Calculated properties

When a single gas-phase pair of neutral Ga and W atoms (for the lowest-energy unrestricted determinant found) is calculated with scalar-relativistic r²SCAN (remark: spin-contaminated, so the true ground state's may differ), the number of spin-up minus spin-down electrons with the atoms 2.2 Å apart is 5. When an O atom (bonded to 3 Ga; 3.31 Å from the defect) (the lower in coupling of 2 such) at an O vacancy holding one H (charge -1; as H on metal; the missing O was bonded to 3 Ga; nearest metals Ga at 1.7 Å, Ga at 1.9 Å, Ga at 2.3 Å, Ga at 3.4 Å and Ga at 3.6 Å) in amorphous Ga2O3 is calculated with LAK on r²SCAN geometries (remark: such values missed their lab check; a learned potential made the glass; metals trap two of the electrons, and in HSE06 such forms are almost never as stable as charge +1), the ¹⁷O quadrupolar coupling constant C_Q is 5.02 MHz. When an O atom (bonded to 1 In and 2 Ga; 3.16 Å from the defect) at an O vacancy holding one H (charge -1; as H on metal; the missing O was bonded to 2 In and 1 Ga; nearest metals Ga at 1.5 Å, In at 2.0 Å, In at 2.4 Å, Ga at 3.0 Å and Ga at 3.4 Å) in amorphous indium-gallium oxide (1:2 In:Ga) is calculated with r²SCAN (remark: such values missed their lab check; a learned potential made the glass; metals trap two of the electrons, and in HSE06 such forms are almost never as stable as charge +1), the ¹⁷O quadrupolar coupling constant C_Q is 6.28 MHz and the quadrupolar asymmetry parameter η_Q is 0.44. When C-doped polar orthorhombic ZrO2 (Pca2₁) with C on 3.12% of cation sites (zero stress, one Zr31CO64 special quasirandom structure (SQS)) is calculated with r²SCAN+rVV10, the V per cation is 33.94 Å^3 and the average anion off-centering along the polar direction, relative to the fluorite sites is 0.273 Å. We ran PBEsol ΔSCF on r²SCAN+rVV10 geometries on a surface Hf atom (bonded to 7 O, and to O of the adsorbate; 1.8 Å below the adsorbate-free surface's top heavy atom) beside adsorbed atomic O on hydroxylated m-HfO2(-111) with terminal and bridging OH coverages of 2.3 and 2.3 nm⁻² (0.76 nm⁻² coverage) (remark: its lab check passed, but had no case like this; less sure for a transition metal in a compound) and found that its Hf 4f7/2 chemical shift referenced to the substrate's own Hf 4f7/2 line is 0.12 eV. We ran HSE06//r²SCAN+rVV10 on a rearranged amorphous SiO2 surface with free OH at an adsorbed HCl coverage of 2.8 nm⁻² (simulation cell with a 1.45 nm² cross-section parallel to the surface) (remark: a rebuilt layer, which a real surface needn't reach; one patch of a glass that a learned potential made) and found that its E_VBM − E_vac for the upper half of the slab is -9.05 eV and its vacuum-referenced CBM projected on the upper half of the slab is -1.63 eV. When a shorted capacitor of tetragonal (P4mm) BaTiO3 (001) between RuO2-ended SrRuO3(001) electrodes (17 cation planes thick, ending in BaO, at -3% biaxial strain, cubic perovskite SrRuO3 strained to fit the film, abrupt single-domain model, at the interface that the polarization points toward) is calculated with r²SCAN+rVV10 (remark: not checked against measurements), the interfacial separation (outermost film cations to first electrode plane) is 1.98 Å, the buckling of the first electrode layer is 0.02 Å, the total Bader charge in the interface-side half of the electrode slab is -2.21 e/nm², the average Bader charge per O atom in the film's outermost O layer is -1.22 e and the maximum height of the film's O atoms above its outermost cation plane is -0.18 Å. When the band of the umbrella of CH3 bonded to N (mixed with the antisymmetric deformation of CH3 bonded to Si; 2 modes per cell) at the reacting site after the step N-H* + SiMe2(NMe2)2 → N-SiMe2(NMe2)* + HNMe2 on β-Si3N4(0001) with 6.0 NH2 and 6.0 NH per nm² (1.5 nm² cell) is calculated with r²SCAN+rVV10 (remark: the product may have lower forms), the proportion of the band due to the named motion is 76 %. We ran r²SCAN on Al on Ga's site next to interstitial N in wurtzite GaN (P63mc) (charge -1, C1 symmetry, local vibrational mode: the 3rd highest of 8, mostly of atoms other than the defect's N and Al) (remark: may lie within the host's longitudinal optical band) and found that its vibrational frequency in the harmonic approximation is 762 1/cm. When the gas-phase dissociative ionization e⁻ + SnCl3Br → SnCl3⁺ + Br + 2 e⁻ is calculated with r²SCAN-D4//ωB97X-D3(BJ) (remark: not checked against measurements), the thermodynamic threshold (T = 0 K) is 11.75 eV. When Pb incorporated on the C sublattice in 3C-silicon carbide (dopant-favourable growth limit, (Δμ_Pb, Δμ_C) = (0, -0.59) eV with respect to the elements) is calculated with r²SCAN with HSE06 band edges (remark: not converged with the cell's size; the defect may not keep this charge in a larger cell; not checked against measurements), the E_f(q = -1, E_F = E_VBM) is 12.08 eV. We ran r²SCAN (VASP) on Zr on Si's site at the extrinsic stacking fault on (111) in Si (Fd-3m) (charge 0) (remark: not checked against measurements; a lower structure may be missing) and found that its segregation energy at the site closest to the fault plane (negative = bound) is -0.521 eV and its Δγ per 1% of sites (dilute random solution estimate) is -21.4 mJ/m².